1. amorphous InGaZnO4 of low density (4.75 g/cm³), Zn atom (bonded to 3 O; 3.58 Å from the defect) at interstitial H (charge -1; as a hydroxyl; nearest metals Zn at 2.4 Å, In at 2.7 Å, In at 2.8 Å, Zn at 2.9 Å and In at 2.9 Å): HSE06 on r2SCAN geometries (remark: such values missed their lab check; a learned potential made the glass; metals trap two of the electrons, and in HSE06 such forms are almost never as stable as charge +1; includes a lasting rearrangement of the glass) C_Q (e²qQ/h) of ⁶⁷Zn 54.8 MHz